r2SCAN+rVV10 predicts that an unsupported (001) nanosheet comprising 6 cationic layers of m-Hf0.5Zr0.5O2 (P21/c) (alternating Hf/Zr layers, coverage of 2 HF per 27 Å² surface cell on each side) (remark: not checked against measurements; sensitive to the arrangement of H) has an average bond length of OH bonded to 2 cations on the surface with the lower vacuum level of 2.13 Å and an atoms-in-molecules (AIM) charge averaged over OH species bonded to 2 cations on the face with the lower-lying vacuum level of -0.65 e.